Calculated properties

When galena (lead sulphide) is calculated with HSE, the ε_inf is 13.06, the minimum optical phonon frequency at q = 0 is 38 1/cm and the maximum phonon frequency ω_max at Γ (with NAC) is 227 1/cm. Measurements on PbS (Fm-3m) find an electronic permittivity of 17 (298 K). When NaBeB3O6 [Pna21] is calculated with HSE, the computed minimum direct band gap is 7.20 eV. We ran r2SCAN, with independent particles on Y2AlGe2 [Immm] and found that its film extinction coefficient at 365 nm is 2.62 and its 365 nm refractive index (RI) of the film is 2.74. We ran r²SCAN on ordered In1.5Al0.5S3 [I41/amd] and found that its average volume per atom is 22.6 Å3/atom. We ran r2SCAN+rVV10 on γ-InSe [R3m] and found that its mass density is 5.47 g/cc, its formation energy with respect to competing phases is -42 meV atom⁻¹ and its cohesive energy Ec is 3.33 eV atom⁻¹. In the lab, it shows a density of 5.59 g/cm³ (rhombohedral). When the (20-1) surface of NbAs2 [C2/m] is calculated with r²SCAN, the work function Φ is 4.99 eV. When Ti2O3 (titanium sesquioxide) [Immm] is calculated with r²SCAN, the mass density is 4.53 g/cc, the formation energy with respect to competing phases is -20 meV atom⁻¹ and the D(EF) is 0.39 per eV per atom. In experiments on Ti2O3 (R-3c), the density is 4.53 g/cm³ (298 K). When NaBa2InTe3 [R3m] is calculated with r2SCAN+rVV10, the computed Eg is 1.55 eV. We ran r²SCAN on CaNb2CN2 [P63/mmc] and found that its formation enthalpy is -1.03 eV atom⁻¹. When InGa2Se4 [P-3m1] is calculated with r2SCAN+rVV10, the κ_lat along the a axis at 300 K from the phonon Boltzmann equation in r2SCAN is 7.74 W/(m K), the κph(300 K) parallel to b from the Peierls–Boltzmann equation at the r²SCAN level is 7.74 W/(m K), the lattice thermal conductivity along the c axis at 300 K (BTE, r2SCAN) is 0.69 W/(m K), the phonon mean free path at 50% cumulative lattice thermal conductivity at 300 K (BTE, r2SCAN) is 59.3 nm, the direction-averaged phonon thermal conductivity of the isotopically pure crystal at 300 K from the Boltzmann transport equation with r2SCAN is 5.49 W/(m K) and the Γ_4ph/Γ_total of heat-carrying phonons at 300 K (r2SCAN, BTE) is 9.0 %. We ran r²SCAN on NiIrO3 [R-3] and found that its maximum on-site magnetic moment is 1.47 μ_B, its magnetisation μ0M is 0.23 T, its abs(P(EF)) is 100 % and its E(lowest non-FM order) − E(FM) is 56 meV per magnetic atom. When Hg3S2O6 [P-1] is calculated with rev-vdW-DF2, the computed Eg is 1.28 eV. We ran r²SCAN on ZnAlON [P3m1] and found that its high-frequency dielectric constant ε∞ (r2SCAN) is 4.10. We ran HSE on LaNb3O6 [P6322] and found that its net magnetization is 0.00 Bohr magnetons per atom. We ran harmonic phonons (r2SCAN+U, with PBEsol+U's Born charges) on CaV2O4 [P-1] and found that its r2SCAN+U frequency of the lowest zone-center optical mode (imaginary reported as negative) is 145 1/cm, its r2SCAN+U maximum zone-center phonon frequency without the nonanalytic correction is 606 1/cm, its minimum phonon frequency over cell-doubling q-points calculated with r2SCAN+U (negative values indicate imaginary modes) is 54 1/cm, its largest imaginary phonon frequency (r2SCAN+U, reported as negative, 0 if none) is 0 1/cm, its phonon ω_max (r2SCAN+U) is 672 1/cm and its r²SCAN+U mean phonon frequency ⟨ω⟩ is 366 1/cm. We ran r2SCAN+rVV10 on cinnabar-type mercuric selenide (temperature: 300) and found that its lattice thermal conductivity along the c axis at 300 K (BTE, r2SCAN) is 0.78 W/(m K). In experiments on HgSe (F-43m), the thermal conductivity is 1 W/(m K) (300 K).